{"compound": "rhombohedral NaSr₃SbO₆", "space_group": "R3̄c, no. 167", "method": "diffusion Monte Carlo on cohesion (with LDA's fixed nodes)", "cohesive energy by diffusion Monte Carlo [eV per atom]": 4.96}
{"compound": "orthorhombic Si₂ON₂", "space_group": "Cmc2₁, no. 36", "method": "diffusion Monte Carlo on cohesion (with LDA's fixed nodes)", "cohesive energy by diffusion Monte Carlo [eV per atom]": 6.255}
{"compound": "hexagonal Na₃Ca₃AlAs₄", "space_group": "P6₃mc, no. 186", "method": "diffusion Monte Carlo on cohesion (with LDA's fixed nodes)", "cohesive energy by diffusion Monte Carlo [eV per atom]": 3.19}
{"compound": "tetragonal Al₂CTe", "space_group": "I4̄2d, no. 122", "method": "diffusion Monte Carlo on cohesion (with LDA's fixed nodes)", "cohesive energy by diffusion Monte Carlo [eV per atom]": 4.57}